We ran r²SCAN on a (110) slab of Ti5Te4 (I4/m) (d_slab = 21.4 Å) and found that its DOS near E_F (about ±0.2 eV) is 0.732 states/eV per atom.
We ran LDA on AlMo2Nb2C3 (P63/mmc) and found that its DOS near E_F (about ±0.4 eV) is 0.464 states/eV per atom.
When a (11-20) slab of PtNiO3 (R-3) (d_slab = 7.7 Å) is calculated with HISS (remark: not the ground state), the calculated VBM–CBM gap is 1.07 eV.
When the neutral Ni vacancy (V(Ni)) in ZnNi2Mn (Fm-3m) (32 atoms/cell) is calculated with r²SCAN, the DOS near E_F (about ±0.4 eV) is 0.366 states/eV per atom, the spin polarization ratio near the Fermi energy is -6.31 %, the total spin moment m_s of the cell is 38.14 μB and the largest atomic spin magnetic moment is 3.817 μB.
We ran PET-OMAD-S+D3(BJ) (machine-learned potential) on the neutral N vacancy (V(N)) (next to 1 In, 3 Sc and 2 Y) in InSc3Y2N6 (P2/m) (vs. pure elements, 24 atoms/cell) and found that its energy of formation is 3.16 eV.
When Al4InIrNd (P4/mmm) is calculated with r²SCAN, the total magnetic moment per atom is 0.45 μ_B/atom.
We ran HSE06 on a (001) slab of BiRuPb2O6 (P21/c) (d_slab = 8.3 Å) (remark: not the ground state) and found that its average nearest-neighbour interatomic distance is 2.024 Å, its z_max − z_min of the slab's atomic positions is 7.573 Å and its min. internuclear distance is 1.764 Å.
We ran HSE06 on a (101) thin film of Zn2RuTi3 (~9 Å thick ({310} of the parent cubic lattice), outermost Ti replaced by Hf) and found that its DOS near E_F (about ±0.2 eV) is 0.363 states/eV per atom, its spin polarization ratio near the Fermi energy is -48.54 % and its largest atomic spin magnetic moment is 1.217 μB.